Calculated properties

- InAlWO6 in P-31c: DFT-LDA (remark: doubtful: it includes the strain energy of another functional's geometry) E_f -2.62 eV atom⁻¹
- Nb3Pd in Pm-3n: DFT (PBEsol) E_f -0.17 eV atom⁻¹
- ordered In0.5Al0.5O in #8: rVV10 E_f -2.18 eV atom⁻¹
- ordered Ge0.75Si0.25O2 in #71: PBEsol+D3(BJ) (remark: doubtful: it includes the strain energy of another functional's geometry) E_f -1.99 eV atom⁻¹
- intermetallic VW2 in #164: PET-OMat-S (machine-learned potential) E_f -0.09 eV atom⁻¹
- sodium strontium silver chloride NaSr2AgCl6 in #146: DFT (PBEsol) E_f -1.96 eV atom⁻¹
- BaAg2Ga3 in P6/mmm: vdW-DF3-opt1 E_f -0.30 eV atom⁻¹
- Zn6Te5O in #6: r2SCAN meta-GGA E_f -0.58 eV atom⁻¹
- CuMg3Zn2 in Amm2: HSE06 hybrid DFT E_f -0.06 eV atom⁻¹
- barium copper gold oxide Ba2CuAuO4 in #123: optB86b-vdW (remark: doubtful: it includes the strain energy of another functional's geometry) E_f -1.79 eV atom⁻¹
- ZrRhPtPd in Pmmm: mBEEF E_f -0.97 eV atom⁻¹
- zirconium niobium fluoride ZrNbF6 in #225: r2SCAN meta-GGA (remark: doubtful) E_f -3.19 eV atom⁻¹
- strontium zinc phosphide SrZn2P2 in #139: PET-OMat-S (machine-learned potential) E_f -0.63 eV atom⁻¹
- strontium gallium tantalum oxide SrGaTaO5 in #15: SevenNet-l3i5 (machine-learned potential) E_f -2.69 eV atom⁻¹
- V2Nb2CN3 in #99: PET-OMAD-S (machine-learned potential) E_f -1.00 eV atom⁻¹
- PdSO4 in C2/c: DFT-LDA (remark: doubtful: it includes the strain energy of another functional's geometry) E_f -1.26 eV atom⁻¹